Calculated properties

With DFT-PBE, we obtain for the (001) surface of Hf2Au (space group I4/mmm) (5.9 Å film) a density of electronic states g(E) within roughly 0.2 eV on either side of the Fermi level of 2.119 states/eV per atom.

With DFT-r2SCAN, we obtain for a (0 1 0)-oriented surface of NaY₂ScS₄ (sodium yttrium scandium sulfide) (space group C2/m, no. 12) (d_slab = 7.7 Å) a density of electronic states g(E) within roughly 0.2 eV on either side of the Fermi level of 0.422 states/eV per atom.

With DFT-PBEsol, we obtain for a (1 0 0)-oriented surface of Mo₂CSi (space group Pmn2₁, no. 31) (d_slab = 7.5 Å) a density of electronic states g(E) within roughly 0.2 eV on either side of the Fermi level of 0.751 states/eV per atom.

Calculations on a slab model of the (110) surface of W (≈9 Å thick, W → In substitution at the outermost W sites) with LDA+SOC yield a density of electronic states g(E) within roughly 0.2 eV on either side of the Fermi level of 0.775 states/eV per atom.

Calculations on a (0001) film of CrSn2 (about 7 Å thick) with DFT-PBE yield a density of electronic states g(E) within roughly 0.2 eV on either side of the Fermi level of 0.746 states/eV per atom and a largest local spin magnetic moment μ_spin of 3.501 Bohr magnetons.

With DFT-r2SCAN, we obtain for the (101) surface of CuO (space group P42/mmc) (5.1 Å film) a density of electronic states g(E) within roughly 0.2 eV on either side of the Fermi level of 0.620 states/eV per atom.

Calculations on ordered Hf₀.₅Ti₀.₅Si₂ (space group Amm2, no. 38) with DFT-r2SCAN yield a density of electronic states g(E) within roughly 0.2 eV on either side of the Fermi level of 0.207 states/eV per atom.

With PW91, we obtain for a (1 1 0)-oriented surface of WGeSi (space group I4mm, no. 107) (d_slab = 4.6 Å) a density of electronic states g(E) within roughly 0.2 eV on either side of the Fermi level of 0.879 states/eV per atom.

With DFT-r2SCAN, we obtain for the (11-20) surface of CdNiSe2 (space group R3m) (4.1 Å film) a density of electronic states g(E) within roughly 0.2 eV on either side of the Fermi level of 0.450 states/eV per atom, a spin polarization ratio near the Fermi energy of -6.48 % and a largest local spin magnetic moment μ_spin of 0.747 Bohr magnetons.

Calculations on an isolated sheet of Bi₂Pd intermetallic (space group I4/mmm, no. 139) (2-layer slab) with vdW-DF-cx yield a density of electronic states g(E) within roughly 0.2 eV on either side of the Fermi level of 0.483 states/eV per atom.

With rev-vdW-DF2, we obtain for the (100) surface of WMo5 (space group C2/m) (15.4 Å film) a density of electronic states g(E) within roughly 0.2 eV on either side of the Fermi level of 0.666 states/eV per atom.

Calculations on a (0 1 0)-oriented surface of TiNbO₄ (titanium niobium oxide) (space group Cmmm, no. 65) (d_slab = 13.6 Å) with DFT-PBEsol yield a density of electronic states g(E) within roughly 0.2 eV on either side of the Fermi level of 0.596 states/eV per atom.

With rev-vdW-DF2, we obtain for NbWSe₄ (niobium tungsten selenide) (space group Cm, no. 8) a density of electronic states g(E) within roughly 0.2 eV on either side of the Fermi level of 0.499 states/eV per atom.

With PBE+rVV10L, we obtain for the (10-10) surface of TiS (space group P63/mmc) (5.6 Å film) a density of electronic states g(E) within roughly 0.2 eV on either side of the Fermi level of 0.631 states/eV per atom.

Calculations on HfVO₄ (hafnium vanadium oxide) (space group Cmmm, no. 65) with DFT-PBEsol yield a density of electronic states g(E) within roughly 0.2 eV on either side of the Fermi level of 0.583 states/eV per atom, a spin polarization ratio near the Fermi energy of 99.99 % and a largest local spin magnetic moment μ_spin of 1.017 Bohr magnetons.

Calculations on a (112̄0)-oriented surface of hexagonal MoP (d_slab = 4.9 Å) with DFT-PBE (remark: doubtful) yield a density of electronic states g(E) within roughly 0.2 eV on either side of the Fermi level of 0.399 states/eV per atom.

Calculations on the (001) surface of AuBe (space group P213) (7.0 Å film) with PBEsol+D3(BJ) yield a density of electronic states g(E) within roughly 0.2 eV on either side of the Fermi level of 0.257 states/eV per atom.

Calculations on the (010) surface of FeCo2Pt3 (space group C2/m) (7.6 Å film) with WC yield a density of electronic states g(E) within roughly 0.2 eV on either side of the Fermi level of 1.201 states/eV per atom, a spin polarization ratio near the Fermi energy of -60.27 % and a largest local spin magnetic moment μ_spin of 3.284 Bohr magnetons.

With DFT-PBE, we obtain for CoNiCu intermetallic (space group P3m1, no. 156) a density of electronic states g(E) within roughly 0.2 eV on either side of the Fermi level of 1.122 states/eV per atom, a mean carrier speed at the Fermi energy of 2.913 10⁵ m/s, a spin polarization ratio near the Fermi energy of -69.03 % and a largest local spin magnetic moment μ_spin of 1.654 Bohr magnetons.

With DFT-PBE, we obtain for a (1 1 0)-oriented surface of CsCl-type CoSi (space group Pm3̄m, no. 221) (d_slab = 11.7 Å) a density of electronic states g(E) within roughly 0.2 eV on either side of the Fermi level of 0.567 states/eV per atom, a spin polarization ratio near the Fermi energy of -16.09 % and a largest local spin magnetic moment μ_spin of 0.646 Bohr magnetons.

With DFT-PBE, we obtain for a (112̄0)-oriented surface of TaCu intermetallic (space group R3̄m, no. 166) (d_slab = 8.4 Å) a density of electronic states g(E) within roughly 0.2 eV on either side of the Fermi level of 0.906 states/eV per atom.

With DFT-PBEsol, we obtain for a (0 0 1)-oriented surface of rutile MoO₂ (space group P4₂/mnm, no. 136) (d_slab = 8.0 Å) (remark: doubtful: a missing or small moment may come from starting with too little spin, or none) a density of electronic states g(E) within roughly 0.2 eV on either side of the Fermi level of 0.582 states/eV per atom.

Calculations on rock-salt ZrN with DFT (LDA) yield a density of electronic states g(E) within roughly 0.2 eV on either side of the Fermi level of 0.329 states/eV per atom and a mean carrier speed at the Fermi energy of 10.40 10⁵ m/s.

Calculations on a (0 1 0)-oriented surface of Ni₂Cu₃Al₅ intermetallic (space group Cm, no. 8) (d_slab = 6.0 Å) with PW91 yield a density of electronic states g(E) within roughly 0.2 eV on either side of the Fermi level of 0.478 states/eV per atom.